Simulation summary

With ωB97M-V//ωB97X-D3(BJ), we obtain for the gas-phase oxidative addition of GeH4 to Rh(CH2CHCH2)(CO)2 to form RhH(CH2CHCH2)(GeH3)(CO)2 (remark: this method missed its lab check on activation energies; part of the path wasn't followed, so the barrier may be higher) an activation enthalpy ΔH‡ at 298 K relative to separated reactants (singlet pathway) of 7.9 kJ/mol.
Calculations on the dissociation of adsorbed SiH(CH3)3 into adsorbed SiH(CH3)2 and adsorbed CH3 on Ru(0001) bearing 2.5 acetylacetonate ligands per nm² (1.59 nm² cell, acac: acetylacetonate) with harmonic transition-state theory on r2SCAN+rVV10//rev-vdW-DF2 (remark: the same calculation in rev-vdW-DF2 missed its lab check on clean surfaces' barriers; the saddle has no imaginary mode on a rigid slab; DFT didn't follow the whole path; an earlier saddle may be higher; may be too fast, as any rise to the separated fragments isn't counted) yield a log10 of the forward rate coefficient in s⁻¹ at 200 °C of 5.3, a log10 of the forward rate coefficient in s⁻¹ at 300 °C of 6.1 and a log10 of the forward rate coefficient in s⁻¹ at 400 °C of 6.6.
With PW6B95-D3(BJ)//ωB97X-D3(BJ), we obtain for the gas-phase ligand-exchange reaction Ta(N(CH3)2)5 + SiH2Cl2 → TaH(N(CH3)2)4 + SiHCl2N(CH3)2 (remark: not checked against measurements) an enthalpy of reaction at 298 K of -5.5 kJ/mol.
With HSE06-D3(BJ) on r2SCAN+rVV10 geometries, we obtain for one Ar atom on free-standing graphene with a four-atom hole (one C and its three neighbours) (remark: r2SCAN+rVV10 missed its lab check on the few such cases measured) a physisorption energy (negative if bound) of -0.095 eV.
Calculations on ZnSe (F-43m) with N replacing 3.12% of the Se atoms (6.9×10²⁰ cm⁻³) (periodic charge-neutral doping, pristine r2SCAN lattice constants, SOC not included) with TASK on r2SCAN geometries (remark: not checked against measurements) yield a change in VBM energy due to doping, with the host atom cores as reference of 0.020 eV, a retained spectral weight at the valence band maximum (VBM) of 96 %, a VBM weight on N of 3.1 %, an EC(doped) − EC(undoped) with the host cores aligned of -0.168 eV, a conduction-band-edge spectral weight after doping of 92 % and a fraction of the conduction band edge state on nitrogen of 3.2 %.
Calculations on an Al atom (bonded to 4 O at 1.76 to 2.04 Å and 1 N at 1.85 Å; bonded to the added N; 2.6 Å into the amorphous Al2O3 from the electrode's outer plane) at N on O's site (1.0 Å outside the electrode's outer plane) in a stack of Mo(110)/a-Al2O3/Mo(110) MIM structure with 6.2 added oxygen atoms per nm² with PBEsol ΔSCF on r2SCAN geometries (remark: atoms' shifts narrowly missed their lab check; one small model of the interface; the stack has a lower, rebuilt form; includes a wider rearrangement of the stack; atoms move off their sites; the frozen core made Al's shifts 12% off in test molecules) yield an Al 2p core-level shift relative to the same atom in the defect-free structure of -0.39 eV, an Al 2p initial-state shift referenced to the same atom without the defect of -0.52 eV and a final-state relaxation contribution to the Al 2p BE shift vs. the same atom with no defect of 0.13 eV.
Calculations on an O atom (neighbours Zn at 1.88 Å (which has 3 O), In at 2.06 Å (4 O), In at 2.12 Å (5 O); 2.43 Å from the defect) at an O vacancy (charge +2; the missing O was bonded to 3 In and 1 Ga; nearest metals In at 2.4 Å, In at 2.5 Å, Ga at 2.6 Å, In at 2.8 Å and Zn at 3.4 Å) in amorphous In-Ga-Zn-O (In:Ga:Zn = 5:1:6) with LAK ΔSCF on r2SCAN geometries (remark: not checked against measurements; a learned potential made the glass; without the cell's charged background, about 0.2 eV higher per unit of positive charge) yield an oxygen 1s core-level binding energy minus its mean value in the film without defects of 0.29 eV.
Calculations on a surface O atom (bonded to 2 Hf, and to B of the adsorbate; 0.2 Å below the adsorbate-free surface's top heavy atom) beside intact adsorbed BCl3 on aminated monoclinic HfO2(001), with 3.8 bridging NH2 and 3.8 bridging OH per nm² (coverage 0.95 per nm²) with HSE06 ΔSCF on r2SCAN+rVV10 geometries (remark: its lab check passed, but had no case like this; the surface is metastable, as it has a lower form) yield an O 1s binding energy (referenced to the vacuum level of the adsorbate-free surface, calibrated to one measured line) of 535.73 eV and an O 1s core-level shift with respect to the substrate line of 1.03 eV.
With r2SCAN+rVV10, we obtain for tetragonal HfO2:Sc,Mo (P42/nmc, 12.5% Sc and 6.25% Mo relative to all cations) (cell and ions relaxed to zero stress, single Hf26Sc4Mo2O64 SQS cell) (remark: not checked against measurements; the tetragonal cell is distorted, and is tetragonal only on average) a one third of the trace of the optical dielectric tensor of 4.90.
With r2SCAN on HSE06 geometries, we obtain for interstitial Mn in zinc-blende SiGe in F-43m (an ordered alloy, charge +1, spin 2, about C3v symmetry, nucleus: Si with 4 Ge at 2.39 to 2.40 Å, 4.61 Å from the atom with the most spin, mean of 6 alike) an atomic spin population (Voronoi partitioning) of 0.004 electrons.
With B2GP-PLYP-D3(BJ)//ωB97X-D3(BJ), we obtain for the gas-phase dissociative ionization e⁻ + PtCl2(PMe3) → PtCl2 + PMe3⁺ + 2 e⁻ (remark: not checked against measurements) a thermodynamic threshold (T = 0 K) of 11.08 eV.
Calculations on the H-abstraction step Mo((CH3)3CN)2(N(CH3)2)2* → Mo((CH3)3CN)2(CH3NCH2)(N(CH3)2)* + H* on Mo(110) with a CO precoverage of 9.1 per nm² (1.75 nm² surface supercell) with RPBE//rev-vdW-DF2 (remark: any barrier to entering the layer is left out) yield a transition-state level on the energy profile, with the gas-phase reactant as zero of 2.26 eV.
With HSE06 on r2SCAN+rVV10 geometries, we obtain for polar orthorhombic (Pca21) ZrO2 ((011) film at -2% biaxial strain, uniform polarization reversal through the tetragonal structure) a calculated band-gap energy (at the transition state) of 5.75 eV.
Calculations on the dissociation of adsorbed H2 into 2 adsorbed H on Al-terminated Al3Ta(110) precovered with Ta at 15.8 atoms/nm² (1.4 nm² surface supercell) with r2SCAN+rVV10//rev-vdW-DF2 (remark: the same calculation in rev-vdW-DF2 missed its lab check on clean surfaces' barriers; an adsorbed state may be short-lived; it may split as it lands) yield an ETS − EIS, with the adsorbed reactant as initial state of 0.00 eV.
Calculations on a nickel atom occupying a titanium lattice site (Ni_Ti) in anatase titanium(IV) oxide (total magnetic moment 2 μB for q = +2 and 1 μB for q = +1) with DD-r2SCAN (remark: the same atoms are lower as another defect; such values missed their lab check) yield an effective mode energy in charge state +2, one-dimensional +2/+1 configuration coordinate of 35 meV, a Franck–Condon relaxation energy in charge state +1 after a vertical transition from charge state +2 of 1.21 eV, a Huang–Rhys factor for lattice relaxation after the charge-state change +2 → +1, evaluated in charge state +1 of 24, an effective mode energy in charge state +1, one-dimensional +2/+1 configuration coordinate of 44 meV and an emission bandwidth at 0 K for electron capture by a center of charge +2 of 0.52 eV.
Calculations on polar orthorhombic (Pca21) HfO2 with Gd on 6.25% of the cation sites and F on 3.12% of the anion sites (0 GPa, one Hf30Gd2O62F2 quasirandom supercell, spatially uniform +P to −P switching, tetragonal pathway) with r2SCAN (remark: not checked against measurements; the tetragonal structure is distorted) yield a transition-state energy for polarization switching, relative to the initial polar state of 72.3 meV per formula unit, an E_reversed − E_initial (dopants fixed in place) of 6.6 meV per formula unit and a spontaneous polarization Ps (half the switched charge along c) of 48.1 μC/cm².